First-principles data

Within B2GP-PLYP-D3(BJ)//ωB97X-D3(BJ), dissociative electron attachment to gas-phase AlClBr2 yielding Br⁻ and AlClBr (remark: not checked against measurements) is found to have a thermochemical onset at 0 K of 0.93 eV.
the gas-phase dissociative ionization e⁻ + GeH3Me → GeH3 + CH3⁺ + 2 e⁻ was studied in B2GP-PLYP-D3(BJ)//ωB97X-D3(BJ) (remark: not checked against measurements), where its thermochemical onset at 0 K equals 13.06 eV.